First-principles data

We ran PBEsol+D3(BJ) on ordered GaSe₀.₇₅S₀.₂₅ (Pm) (remark: doubtful: it includes the strain energy of another functional's geometry) and found that its E − E(Cm order, 39% unlike pairs) is 0.558 meV/atom.